Calculated properties

Calculations on GaAlO₃ (Cm) (under biaxial strain of -2.4% in the (100) plane) with GGA-PBEsol yield a ΔE vs. the undeformed cell of 10.47 meV/atom and an average in-plane stress (σxx + σyy)/2 (tensile > 0) of -6.944 GPa.
Calculations on wurtzite copper(I) chloride (uniaxial [112̄0] strain of -2%) with GFN1-xTB (tight binding) yield a ΔE vs. the undeformed cell of 0.921 meV/atom and a uniaxial stress (tension positive) of -0.693 GPa.
Calculations on Sr2MgGe2O7 (P-421m) (+1% uniaxial strain along [001], other dimensions held) with GGA-PBEsol yield a ΔE vs. the undeformed cell of 0.450 meV/atom and a uniaxial stress (tension positive) of 1.319 GPa.
With GGA-PBE, we obtain for lithium oxide (Fm3̄m) (under biaxial strain of -1.6% in the (111) plane) a ΔE vs. the undeformed cell of 2.393 meV/atom and an average in-plane stress (σxx + σyy)/2 (tensile > 0) of -2.979 GPa.
Calculations on a two-dimensional structure of molybdenum disulfide (uniaxial strain εxx = -1%, x ∥ shortest lattice vector) with PET-OMAD-S (machine-learned potential) yield a ΔE vs. the undeformed cell of 1.059 meV/atom and a σ2D (uniaxial, tensile positive) of -1.177 N/m.
Calculations on cubic AgIn₅S₈ ((001) in-plane biaxial strain of +2%, no out-of-plane cell relaxation) with GGA-PBEsol yield a ΔE vs. the undeformed cell of 7.655 meV/atom and an average in-plane stress (σxx + σyy)/2 (tensile > 0) of 2.731 GPa.
With GGA-PBE, we obtain for In₄GaAlN₆ (Cm) (uniaxial [001] strain of +1%) (remark: doubtful: it includes the strain energy of another functional's geometry) a ΔE vs. the undeformed cell of -0.829 meV/atom.
With Stillinger-Weber (force field), we obtain for Zn₅SSe₃Te (Imm2) ((001) in-plane biaxial strain of +3%, no out-of-plane cell relaxation) a ΔE vs. the undeformed cell of 22.78 meV/atom and an average in-plane stress (σxx + σyy)/2 (tensile > 0) of 4.884 GPa.